Computed values

compound; symmetry; method; volume [Å³/atom]
Hf3Zr3AgSb2; P-62m; r2SCAN; 21.8